DFT results

transition-state theory on optB88-vdW//r2SCAN+rVV10 gives the reaction MoO2Cl2 → MoO2Cl* + Cl* at a full inhibitor layer of pivalic acid (bound by tBuCOOH → C5H9O* + O* + ½ H2; 2.6 per nm²) on bare (110) face of molybdenum (at a gas pressure of 10 Pa, in a 1.54 nm² simulation cell) (remark: not checked against measurements; from a constrained structure, not a true saddle; the top may be a constrained point on the way into the layer; with estimated vibrations) a log10 of the first-order rate constant for reaction of the adsorbed species, in s⁻¹, at 400 °C of 8.3.
GGA-PBEsol gives antisite disorder in TaSi2 (space group P6_222, No. 180) (degree of long-range order η = 0.90, 1 for perfect order, 0 for a random alloy) a DOS at E_F of 0.36 states/(eV atom) and a ΔE per atom with respect to the ideal crystal of 0.124 eV per atom.